Relaxed structures from a DFT study of Mg on Zn's site at the Zn core of the 30° Shockley partial in ZnS (F-43m)

They can include metastable forms and reference structures, such as a clean host or a free molecule. Learned potentials proposed many of the starting structures, and made any amorphous part.

The defect in the perfect supercell (MgS288Zn287, charge -2), relaxed in r2SCAN:
576
Lattice="19.8046 -18.672 0 19.8046 18.672 0 0 0 15.2456" pbc="T T T"
S 19.805 -16.339 0
Zn 22.005 -15.562 0
S 15.404 -13.225 0
S 22.004 -13.228 0
Zn 24.204 -12.451 0.001
Zn 17.605 -12.448 0
S 11.003 -10.113 0
S 17.603 -10.115 0
S 24.201 -10.117 0.001
Zn 13.203 -9.336 0
Zn 19.804 -9.337 0.001
Zn 26.401 -9.34 0.002
S 13.203 -7.003 0
S 19.802 -7.004 0
S 26.385 -7.005 0.007
Zn 8.803 -6.224 0
Zn 15.403 -6.225 0
Zn 22.002 -6.225 0.001
Zn 28.58 -6.226 0.011
S 8.803 -3.891 0
S 15.404 -3.891 0
S 22.005 -3.891 0
S 28.605 -3.89 0.002
S 35.211 -3.89 -0.001
Zn 4.403 -3.113 0
Zn 11.004 -3.113 0
Zn 17.605 -3.114 0
Zn 24.205 -3.112 0
Zn 30.799 -3.087 0.013
S 4.402 -0.779 0
S 11.004 -0.779 0
S 17.605 -0.781 0
S 24.206 -0.778 0
S 30.803 -0.759 0.006
S 37.41 -0.778 0.001
Zn 0.001 -0.001 0.001
Zn 6.602 -0.002 0
Zn 13.204 -0.003 0
Zn 19.805 -0.001 0
Zn 26.406 0 -0.001
Zn 33.008 0.006 0.001
S 6.602 2.332 0
S 13.204 2.331 0
S 19.805 2.333 0
S 26.406 2.334 0
S 33.008 2.34 0.001
Zn 8.803 3.108 0.001
Zn 15.405 3.107 0
Zn 22.006 3.112 0
Zn 28.606 3.115 0.001
Zn 35.21 3.114 0.001
S 8.802 5.442 0
S 15.406 5.441 0
S 22.006 5.445 0
S 28.606 5.449 0
Zn 11.003 6.22 0.001
Zn 17.605 6.222 0
Zn 24.206 6.224 0
Zn 30.807 6.225 0
S 11.003 8.554 0
S 17.606 8.557 0
S 24.207 8.558 0
Zn 13.213 9.312 0.015
Zn 19.806 9.336 0
Zn 26.407 9.336 0
S 19.809 11.67 0
S 26.408 11.67 0
Zn 15.428 12.445 0.015
Zn 22.009 12.448 0
S 22.007 14.782 0
Zn 17.607 15.56 0.001
S 13.244 11.64 0.066
Zn 18.705 -15.561 1.906
S 18.704 -13.227 1.906
S 25.307 -13.227 1.906
Zn 14.304 -12.447 1.906
Zn 20.904 -12.45 1.906
S 14.303 -10.114 1.906
S 20.903 -10.116 1.907
S 27.507 -10.114 1.906
Zn 9.903 -9.336 1.906
Zn 16.503 -9.337 1.906
Zn 23.103 -9.338 1.907
S 9.903 -7.002 1.906
S 16.503 -7.003 1.906
S 23.097 -7.004 1.909
S 29.706 -7.001 1.907
Zn 12.104 -6.225 1.906
Zn 18.703 -6.226 1.906
Zn 25.294 -6.223 1.912
Zn 31.91 -6.226 1.929
S 5.503 -3.89 1.906
S 12.104 -3.891 1.906
S 18.705 -3.892 1.905
S 25.303 -3.89 1.907
S 31.906 -3.89 1.907
Zn 7.703 -3.113 1.906
Zn 14.304 -3.114 1.906
Zn 20.904 -3.113 1.906
Zn 27.503 -3.111 1.907
Zn 34.108 -3.113 1.905
S 1.102 -0.778 1.907
S 7.703 -0.779 1.906
S 14.304 -0.78 1.906
S 20.905 -0.779 1.905
S 27.505 -0.777 1.907
S 34.108 -0.778 1.905
Zn 3.302 0 1.906
Zn 9.903 -0.002 1.906
Zn 16.505 -0.003 1.905
Zn 23.105 0 1.905
Zn 29.703 0.009 1.912
Zn 36.308 0 1.906
S 3.302 2.334 1.906
S 9.903 2.332 1.906
S 16.506 2.33 1.905
S 23.106 2.334 1.905
S 29.705 2.341 1.908
S 36.309 2.334 1.906
Zn 5.502 3.111 1.906
Zn 12.104 3.108 1.906
Zn 18.705 3.11 1.905
Zn 25.306 3.112 1.906
Zn 31.907 3.115 1.907
S 12.104 5.442 1.907
S 18.706 5.444 1.905
S 25.306 5.446 1.905
S 31.907 5.448 1.906
Zn 7.703 6.223 1.905
Zn 14.308 6.209 1.91
Zn 20.906 6.223 1.905
Zn 27.506 6.225 1.906
S 14.313 8.54 1.917
S 20.907 8.557 1.905
S 27.507 8.559 1.906
Zn 9.903 9.336 1.905
Zn 16.509 9.332 1.909
Zn 23.107 9.336 1.905
S 16.522 11.666 1.918
S 23.109 11.67 1.905
Zn 18.718 12.448 1.911
Zn 25.308 12.448 1.905
S 18.708 14.782 1.907
Zn 20.908 15.56 1.906
S 19.805 -16.338 3.812
Zn 22.006 -15.56 3.811
S 15.403 -13.226 3.812
S 22.006 -13.226 3.811
Zn 17.604 -12.449 3.812
Zn 24.206 -12.448 3.811
S 11.002 -10.114 3.812
S 17.603 -10.115 3.812
S 24.206 -10.114 3.812
Zn 13.203 -9.336 3.812
Zn 19.803 -9.338 3.812
Zn 26.406 -9.336 3.812
S 13.203 -7.003 3.811
S 19.801 -7.004 3.812
S 26.404 -7.002 3.812
Zn 8.804 -6.224 3.811
Zn 15.403 -6.225 3.811
Zn 22 -6.224 3.814
Zn 28.604 -6.223 3.812
S 8.804 -3.89 3.811
S 15.404 -3.892 3.811
S 22.004 -3.89 3.812
S 28.606 -3.889 3.812
S 35.209 -3.891 3.811
Zn 4.404 -3.111 3.812
Zn 11.004 -3.113 3.811
Zn 17.604 -3.115 3.811
Zn 24.203 -3.111 3.812
Zn 30.807 -3.111 3.812
S 4.403 -0.778 3.812
S 11.004 -0.779 3.812
S 17.605 -0.781 3.811
S 24.204 -0.777 3.812
S 30.807 -0.776 3.812
S 37.409 -0.778 3.812
Zn 0.001 0 3.812
Zn 6.603 0 3.812
Zn 13.204 -0.003 3.812
Zn 19.805 -0.002 3.811
Zn 26.405 0.001 3.812
Zn 33.008 0 3.811
S 6.603 2.334 3.812
S 13.204 2.331 3.812
S 19.806 2.332 3.811
S 26.405 2.335 3.812
S 33.008 2.334 3.812
Zn 8.803 3.112 3.811
Zn 15.406 3.104 3.813
Zn 22.006 3.111 3.811
Zn 28.605 3.116 3.814
Zn 35.208 3.112 3.812
S 8.804 5.446 3.811
S 15.409 5.437 3.815
S 22.006 5.445 3.811
S 28.606 5.449 3.812
Zn 11.005 6.223 3.811
Zn 17.608 6.22 3.812
Zn 24.206 6.224 3.811
Zn 30.807 6.225 3.812
S 11.004 8.558 3.811
S 17.61 8.554 3.813
S 24.207 8.558 3.811
Zn 13.207 9.331 3.814
Zn 19.809 9.334 3.812
Zn 26.407 9.337 3.811
S 13.209 11.666 3.825
S 19.814 11.668 3.815
S 26.409 11.67 3.811
Zn 15.409 12.448 3.814
Zn 22.012 12.448 3.813
S 22.008 14.782 3.812
Zn 17.606 15.559 3.812
Zn 18.705 -15.56 5.717
S 18.705 -13.227 5.717
S 25.307 -13.226 5.717
Zn 14.303 -12.448 5.717
Zn 20.905 -12.449 5.717
S 14.303 -10.115 5.717
S 20.905 -10.115 5.717
S 27.507 -10.114 5.717
Zn 9.902 -9.335 5.717
Zn 16.503 -9.337 5.717
Zn 23.105 -9.336 5.717
S 9.903 -7.002 5.717
S 16.502 -7.004 5.717
S 23.103 -7.002 5.717
S 29.706 -7.001 5.717
Zn 12.104 -6.225 5.717
Zn 18.701 -6.225 5.717
Zn 25.304 -6.223 5.717
Zn 31.906 -6.223 5.718
S 5.504 -3.889 5.717
S 12.104 -3.891 5.717
S 18.704 -3.892 5.717
S 25.305 -3.889 5.717
S 31.907 -3.889 5.718
Zn 7.704 -3.112 5.717
Zn 14.304 -3.114 5.717
Zn 20.903 -3.112 5.717
Zn 27.506 -3.111 5.717
Zn 34.109 -3.112 5.717
S 1.101 -0.778 5.717
S 7.704 -0.778 5.717
S 14.305 -0.781 5.717
S 20.904 -0.779 5.717
S 27.506 -0.777 5.717
S 34.108 -0.778 5.717
Zn 3.302 0 5.717
Zn 9.904 0 5.717
Zn 16.506 -0.006 5.717
Zn 23.104 0 5.717
Zn 29.706 0.001 5.717
Zn 36.309 0 5.717
S 3.302 2.334 5.717
S 9.904 2.334 5.717
S 16.507 2.327 5.717
S 23.105 2.334 5.717
S 29.706 2.335 5.717
S 36.309 2.334 5.717
Zn 5.503 3.112 5.717
Zn 12.104 3.111 5.717
Zn 18.706 3.109 5.717
Zn 25.305 3.113 5.717
Zn 31.907 3.112 5.717
S 12.105 5.445 5.717
S 18.708 5.442 5.717
S 25.306 5.447 5.717
S 31.907 5.446 5.717
Zn 7.703 6.224 5.717
Zn 14.306 6.219 5.717
Zn 20.907 6.222 5.717
Zn 27.505 6.226 5.717
S 14.309 8.552 5.717
S 20.909 8.556 5.717
S 27.507 8.559 5.717
Zn 9.904 9.337 5.717
Zn 16.508 9.334 5.717
Zn 23.109 9.336 5.717
S 16.511 11.668 5.717
S 23.112 11.669 5.717
Zn 18.71 12.448 5.717
Zn 25.311 12.449 5.717
S 18.706 14.782 5.717
Zn 20.907 15.56 5.717
S 19.805 -16.338 7.623
Zn 22.006 -15.56 7.623
S 15.403 -13.226 7.623
S 22.006 -13.226 7.623
Zn 17.604 -12.449 7.622
Zn 24.206 -12.448 7.623
S 11.002 -10.114 7.623
S 17.603 -10.115 7.623
S 24.206 -10.114 7.623
Zn 13.203 -9.336 7.623
Zn 19.803 -9.338 7.622
Zn 26.406 -9.336 7.623
S 13.203 -7.003 7.623
S 19.801 -7.004 7.622
S 26.404 -7.002 7.622
Zn 8.804 -6.224 7.623
Zn 15.403 -6.225 7.623
Zn 22 -6.224 7.621
Zn 28.604 -6.223 7.622
S 8.804 -3.89 7.623
S 15.404 -3.892 7.623
S 22.004 -3.891 7.622
S 28.606 -3.889 7.623
S 35.209 -3.891 7.623
Zn 4.404 -3.112 7.623
Zn 11.004 -3.113 7.623
Zn 17.604 -3.115 7.623
Zn 24.203 -3.111 7.622
Zn 30.807 -3.111 7.623
S 4.403 -0.778 7.623
S 11.004 -0.779 7.623
S 17.605 -0.781 7.623
S 24.204 -0.777 7.622
S 30.807 -0.777 7.622
S 37.409 -0.778 7.623
Zn 0.001 0 7.623
Zn 6.603 0 7.623
Zn 13.204 -0.003 7.623
Zn 19.805 -0.002 7.623
Zn 26.405 0.001 7.622
Zn 33.008 0 7.623
S 6.603 2.334 7.623
S 13.204 2.331 7.622
S 19.806 2.332 7.624
S 26.405 2.335 7.622
S 33.008 2.334 7.623
Zn 8.803 3.112 7.623
Zn 15.406 3.104 7.622
Zn 22.006 3.111 7.623
Zn 28.605 3.116 7.621
Zn 35.208 3.112 7.623
S 8.803 5.446 7.623
S 15.409 5.437 7.62
S 22.006 5.445 7.624
S 28.606 5.449 7.622
Zn 11.005 6.223 7.623
Zn 17.608 6.22 7.622
Zn 24.206 6.224 7.623
Zn 30.807 6.225 7.622
S 11.004 8.558 7.623
S 17.61 8.554 7.621
S 24.207 8.558 7.623
Zn 13.207 9.331 7.62
Zn 19.809 9.334 7.622
Zn 26.407 9.337 7.623
S 13.209 11.666 7.611
S 19.814 11.668 7.62
S 26.409 11.67 7.623
Zn 15.409 12.448 7.621
Zn 22.012 12.448 7.622
S 22.008 14.782 7.622
Zn 17.606 15.559 7.623
Zn 18.705 -15.561 9.528
S 18.704 -13.227 9.528
S 25.307 -13.227 9.529
Zn 14.304 -12.447 9.528
Zn 20.904 -12.45 9.528
S 14.303 -10.114 9.528
S 20.903 -10.116 9.528
S 27.507 -10.114 9.529
Zn 9.903 -9.336 9.528
Zn 16.503 -9.337 9.528
Zn 23.103 -9.338 9.528
S 9.903 -7.002 9.529
S 16.503 -7.003 9.528
S 23.097 -7.004 9.526
S 29.706 -7.001 9.528
Zn 12.104 -6.225 9.529
Zn 18.703 -6.226 9.528
Zn 25.294 -6.223 9.522
Zn 31.91 -6.226 9.506
S 5.503 -3.89 9.528
S 12.104 -3.891 9.528
S 18.705 -3.892 9.529
S 25.303 -3.89 9.527
S 31.906 -3.89 9.529
Zn 7.703 -3.113 9.528
Zn 14.304 -3.114 9.529
Zn 20.905 -3.113 9.529
Zn 27.504 -3.111 9.528
Zn 34.108 -3.113 9.53
S 1.102 -0.778 9.528
S 7.703 -0.779 9.528
S 14.304 -0.78 9.529
S 20.905 -0.779 9.529
S 27.505 -0.777 9.528
S 34.108 -0.779 9.529
Zn 3.302 0 9.528
Zn 9.903 -0.002 9.528
Zn 16.505 -0.003 9.529
Zn 23.105 0 9.529
Zn 29.702 0.009 9.522
Zn 36.308 0 9.529
S 3.302 2.334 9.528
S 9.903 2.332 9.528
S 16.506 2.33 9.529
S 23.106 2.334 9.529
S 29.705 2.341 9.526
S 36.309 2.334 9.529
Zn 5.502 3.111 9.528
Zn 12.104 3.108 9.528
Zn 18.705 3.11 9.529
Zn 25.306 3.112 9.529
Zn 31.907 3.115 9.527
S 12.104 5.442 9.528
S 18.706 5.444 9.529
S 25.306 5.446 9.529
S 31.907 5.448 9.528
Zn 7.703 6.223 9.529
Zn 14.308 6.209 9.524
Zn 20.906 6.223 9.529
Zn 27.506 6.225 9.528
S 14.313 8.54 9.517
S 20.907 8.557 9.529
S 27.507 8.559 9.529
Zn 9.903 9.335 9.529
Zn 16.509 9.332 9.526
Zn 23.107 9.336 9.529
S 16.522 11.666 9.517
S 23.109 11.67 9.529
Zn 18.718 12.448 9.524
Zn 25.308 12.448 9.529
S 18.708 14.782 9.528
Zn 20.908 15.56 9.528
S 19.805 -16.339 11.434
Zn 22.005 -15.562 11.434
S 15.404 -13.225 11.434
S 22.004 -13.228 11.434
Zn 24.204 -12.451 11.434
Zn 17.605 -12.448 11.434
S 11.003 -10.113 11.434
S 17.603 -10.115 11.434
S 24.201 -10.117 11.434
Zn 13.203 -9.336 11.434
Zn 19.804 -9.337 11.434
Zn 26.401 -9.34 11.433
S 13.203 -7.003 11.434
S 19.802 -7.004 11.434
S 26.385 -7.006 11.428
Zn 8.803 -6.224 11.434
Zn 15.404 -6.225 11.434
Zn 22.002 -6.225 11.434
Zn 28.58 -6.226 11.423
S 8.803 -3.891 11.434
S 15.404 -3.891 11.434
S 22.005 -3.891 11.434
S 28.605 -3.89 11.432
S 35.21 -3.891 11.435
Zn 4.403 -3.113 11.434
Zn 11.004 -3.113 11.434
Zn 17.605 -3.114 11.434
Zn 24.205 -3.112 11.434
Zn 30.799 -3.087 11.424
S 4.402 -0.779 11.434
S 11.004 -0.779 11.434
S 17.605 -0.781 11.434
S 24.206 -0.778 11.434
S 30.803 -0.759 11.428
S 37.41 -0.778 11.434
Zn 0.001 -0.001 11.434
Zn 6.602 -0.002 11.434
Zn 13.204 -0.003 11.434
Zn 19.805 -0.001 11.434
Zn 26.406 0 11.435
Zn 33.008 0.006 11.433
S 6.602 2.332 11.434
S 13.204 2.331 11.434
S 19.805 2.333 11.435
S 26.406 2.334 11.434
S 33.008 2.34 11.434
Zn 8.803 3.108 11.434
Zn 15.405 3.107 11.435
Zn 22.006 3.112 11.434
Zn 28.606 3.115 11.434
Zn 35.209 3.114 11.434
S 8.802 5.442 11.434
S 15.406 5.441 11.435
S 22.006 5.445 11.435
S 28.606 5.449 11.434
Zn 11.003 6.22 11.434
Zn 17.605 6.222 11.434
Zn 24.206 6.224 11.434
Zn 30.807 6.225 11.434
S 11.003 8.554 11.435
S 17.606 8.557 11.434
S 24.207 8.558 11.435
Zn 13.213 9.312 11.419
Zn 19.806 9.336 11.434
Zn 26.407 9.336 11.434
S 13.243 11.64 11.369
S 19.809 11.67 11.434
S 26.408 11.67 11.434
Zn 15.427 12.445 11.42
Zn 22.009 12.448 11.434
S 22.007 14.782 11.434
Zn 17.606 15.559 11.433
Zn 18.707 -15.558 13.34
S 18.705 -13.225 13.34
S 25.3 -13.233 13.34
Zn 14.304 -12.447 13.34
Zn 20.905 -12.449 13.34
S 14.303 -10.114 13.34
S 20.903 -10.115 13.34
S 27.49 -10.131 13.34
Zn 9.903 -9.336 13.34
Zn 16.504 -9.337 13.34
Zn 23.103 -9.337 13.34
S 9.903 -7.002 13.34
S 16.503 -7.003 13.34
S 23.1 -7.004 13.34
S 29.627 -7.031 13.34
Zn 12.104 -6.225 13.34
Zn 18.703 -6.226 13.34
Zn 25.299 -6.224 13.34
Mg 31.906 -6.228 13.341
S 5.503 -3.89 13.34
S 12.104 -3.891 13.34
S 18.705 -3.892 13.34
S 25.305 -3.89 13.34
S 31.906 -3.81 13.341
Zn 7.703 -3.113 13.34
Zn 14.304 -3.114 13.34
Zn 20.905 -3.113 13.34
Zn 27.506 -3.113 13.34
Zn 34.121 -3.089 13.34
S 1.1 -0.779 13.34
S 7.703 -0.779 13.34
S 14.304 -0.78 13.34
S 20.905 -0.779 13.34
S 27.507 -0.778 13.34
S 34.116 -0.76 13.34
Zn 3.301 -0.003 13.34
Zn 9.903 -0.002 13.34
Zn 16.505 -0.003 13.34
Zn 23.106 0 13.34
Zn 29.706 0.007 13.34
Zn 36.317 0.007 13.34
S 3.299 2.331 13.34
S 9.903 2.332 13.34
S 16.506 2.33 13.34
S 23.106 2.333 13.34
S 29.706 2.34 13.34
S 36.311 2.339 13.34
Zn 5.5 3.106 13.34
Zn 12.104 3.109 13.34
Zn 18.705 3.111 13.34
Zn 25.306 3.112 13.34
Zn 31.907 3.115 13.34
S 12.104 5.443 13.34
S 18.705 5.445 13.34
S 25.306 5.446 13.34
S 31.907 5.449 13.34
Zn 7.696 6.21 13.34
Zn 14.305 6.219 13.34
Zn 20.905 6.223 13.34
Zn 27.506 6.225 13.34
S 14.304 8.553 13.34
S 20.906 8.557 13.34
S 27.507 8.559 13.34
Zn 9.884 9.313 13.34
Zn 16.505 9.335 13.34
Zn 23.106 9.336 13.34
S 16.508 11.67 13.34
S 23.108 11.669 13.34
Zn 18.708 12.447 13.34
Zn 25.308 12.448 13.34
S 18.706 14.781 13.34
Zn 20.906 15.559 13.34
